Crystal & Method & Shortest Ta-Ta distance [Å] \\
\hline
sigma-3 [1$\bar{1}$0] tilt boundary joining the (33$\bar{2}$) plane of one bcc Ta grain to the ($\bar{1}$ $\bar{1}$ 14) plane of the other & DFT-r2SCAN & 2.55 \\